Simulation summary

Q: What does HISS+SOC give for YAg5 [C2/m]?
A: The cell volume per atom is 20 A^3/atom.

Task: estimate the GGA-PBEsol result for Pb2CdBi2 [I4/mmm].
Answer: cell volume per atom 35 A^3/atom